| formula | symmetry | case | theory | formation enthalpy [eV] |
|---|---|---|---|---|
| GaAl6P6As | R3m | neutral As-on-P antisite (site 6 of 6), 42-atom cell, from the pure elements | r²SCAN | 0.26 |